Within B3LYP-D4/C-PCM with 12 explicit outer waters, aqueous [Bi(C3H4N2)(OH)(H2O)5]²⁺ (pentagonal bipyramidal, singlet, ligand bound by 1 ring N, protonated at ring N; ligand, in any protonation state: imidazole) is found to have a mean length of the bonds between Bi and the ligand's endocyclic N of 2.397 Å, a Bi–O(H) bond length (avg.) of 2.182 Å, an average bismuth–water bond length of 2.627 Å, a total number of HBs donated to the outer solvating waters of 11 and a number of hydrogen bonds donated to the solute by outer-shell water molecules of 6.
wurtzite AlN with In on 8.33% of the cation sites ((0001) film at -2% biaxial strain, one quasi-random Al44In4N48 cell, single domain) was studied in r2SCAN+rVV10, where its clamped-ion piezoelectric coefficient e33 equals -0.57 C/m2, its e33^int equals 1.69 C/m2 and its clamped-ion C33 equals 504 GPa.
The reaction [C4H9S]* + MoO2Cl2 → Cl* + [C4H9S]MoO2Cl* at a full inhibitor layer of butanethiol (bound by BuSH → C4H9S* + ½ H2; 5.7 per nm²), less one molecule per cell, on bare Ru(0001) (1.57 nm² cell) was studied in rev-vdW-DF2//r2SCAN+rVV10 (remark: not checked against measurements; from a constrained structure, not a true saddle; the top may be a constrained point on the way into the layer), where its ETS relative to the separated reactants equals 0.21 eV.
Within RPBE//rev-vdW-DF2, the reaction SiH4* → SiH3* + H* on Si-terminated tetragonal MoSi2(112) precovered with 4.0 N(CH3)2 per nm² (surface cell area 1.24 nm²) (remark: the saddle has no imaginary mode on a rigid slab; the reactant is unbound in this method, so this means little) is found to have an Ea from the adsorbed reactant of 1.51 eV.
the gas-phase dissociative ionization e⁻ + InCl2(NSi2H6) → InCl2⁺ + NSi2H6 + 2 e⁻ was studied in B2GP-PLYP-D3(BJ)//ωB97X-D3(BJ) (remark: not checked against measurements), where its thermochemical reaction threshold ΔE(0 K) equals 11.47 eV.
Within HSE, In on Si's site next to interstitial O in diamond cubic Si (space group Fd-3m) (charge 0, spin 1/2, about Cs symmetry, nucleus: Si with 1 O at 1.62 Å, 2 Si at 2.30 Å and 1 In at 2.65 Å, with the most spin) (remark: the isotropic part lacks core polarization) is found to have a ²⁹Si principal hyperfine coupling constant (smallest in magnitude) of -76.6 MHz, a ²⁹Si A-tensor principal component of second-largest magnitude of -78.1 MHz and a ²⁹Si principal hyperfine coupling constant of largest magnitude of -190 MHz.
An O atom (of a hydroxyl; neighbours Ga at 1.89 Å (which has 4 O), Zn at 2.01 Å (5 O); H at 0.971 Å; 0.97 Å from the defect) at interstitial H (charge +1; as a hydroxyl; nearest metals Zn at 2.2 Å, Ga at 2.4 Å, In at 2.7 Å, Ga at 2.8 Å and In at 2.9 Å) in InGaZnO4 (amorphous) (1 eV broadening, energies calibrated against the measured ZnO peak) was studied in LAK with a full core hole on r2SCAN geometries (remark: such values missed their lab check; a learned potential made the glass), where its onset energy of the oxygen K-edge NEXAFS spectrum at the 0.25 Mb level equals 533.53 eV, its O K-edge absorption centroid position in the 528–548 eV window equals 539.37 eV, its O K-edge NEXAFS peak position (1st of 2) equals 536.7 eV and its energy position of oxygen K-edge XANES peak 2 of 2 equals 544.1 eV.
Within r2SCAN + Boltzmann transport with electron-phonon scattering, thallium monosulfide (space group R-3m) (remark: this method missed its lab check; without dispersion, so weakly bound layers or chains may lie too far apart; its Fermi surface is small, so slight doping could change this greatly; it has a gap, or nearly one, in some functional, so may be no metal) is found to have a ρa(295 K), phonon-limited of 557 μΩ cm, a phonon-limited electrical resistivity along c at 295 K of 156 μΩ cm, a phonon-limited electrical resistivity at 295 K from the direction-averaged conductivity of 300 μΩ cm and a phonon-limited electron mean free path at 295 K, calculated as ρλ divided by the phonon-limited resistivity of 10.2 nm.
The reaction Si3H8(g) + H* → SiH3* + Si2H6(g) (exchange with a surface group; the molecule's Si atom gives one of its own H atoms to the leaving group, and takes the surface's) at a surface Ge atom next to Si on Si(001)-2x1:H (2.36 nm² surface cell) was studied in transition-state theory on rev-vdW-DF2//r2SCAN+rVV10 (remark: not checked against measurements), where its log10(k/s⁻¹) from the adsorbed state at 800 °C equals 5.3 and its log10(k/s⁻¹) from the adsorbed state at 1000 °C equals 6.4.
Within HSE06 on r2SCAN geometries, a Zn atom (bonded to 4 O; 2.95 Å from the defect) at interstitial H (charge +1; as a hydroxyl; nearest metals Ga at 2.4 Å, In at 2.7 Å, In at 2.8 Å, Ga at 2.9 Å and Zn at 3.0 Å) in amorphous In-Ga-Zn oxide (In:Ga:Zn = 2:1:1) (remark: such values missed their lab check; a learned potential made the glass) is found to have a ⁶⁷Zn NQCC (C_Q) of -26.2 MHz.
a free-standing rutile (P42/mnm) TiO2(100) slab with 6 cation layers (ε∥ = +2% (biaxial), no surface passivation) was studied in r2SCAN on r2SCAN+rVV10 geometries (remark: not checked against measurements; these methods wrongly put other TiO2 phases below rutile), where its energy relative to the bulk rutile (P42/mnm) phase without strain equals 276.6 meV per cation and its energy of the equally strained crystal that it was cut from relative to the bulk rutile (P42/mnm) phase without strain equals 23.7 meV per cation.
Within r2SCAN+rVV10, AlN(10-10) (initially clean) + 6.5 HF(ads) per nm² (0.93 nm² surface cell) is found to have a mean net atomic charge (Bader) before modification, surface N that gains 1 added H neighbours of -2.42 e, a q_N from Bader analysis, averaged over surface N with 1 bonded added H, after modification of -2.09 e, a dbb(N–Al), mean over intact back bonds, before modification, surface N bonded to 1 added H of 1.804 Å and a mean N–Al back-bond length after modification, intact back bonds of surface N bonded to 1 added H of 1.886 Å.